Computed values

| compound | symmetry | method | result |
|---|---|---|---|
| Dy2Co3Si5 | Ibam, orthorhombic | DFT-r2SCAN | net non-4f magnetic moment 0.61 μB per formula unit; magnetization μ₀M without 4f moments 0.049 T; P(EF) in % without 4f magnetic moments -8 |
| Y3RuPt2In2Sn | Amm2 | DFT-r2SCAN | 5s-projected electron count per In site in the occupied bands 1.1; occupied In 5s band centre relative to EF -5.95 eV; 5p-projected electron count per In site in the occupied bands 2.2; occupied In 5p band centre relative to EF -2.55 eV; 5s-projected electron count per Sn site in the occupied bands 1.3; occupied Sn 5s band centre relative to EF -7.91 eV |
| AgAuSnSe4 | Imma | r2SCAN+rVV10 | ratio of absorption cross-section to particle volume for a small sphere suspended in water at wavelengths of 400 to 700 nm 15 μm²/μm³; ratio of absorption cross-section to particle volume for a small sphere suspended in water at wavelengths of 700 to 1350 nm 9.9 μm²/μm³ |
| RbKFe2Cl8 | C2/m, monoclinic | r2SCAN+U+rVV10 | mean Rb Bader volume 28.9 Å^3; mean K Bader volume 22.3 Å^3; mean Fe Bader volume 11.1 Å^3; mean Cl Bader volume 34.1 Å^3 |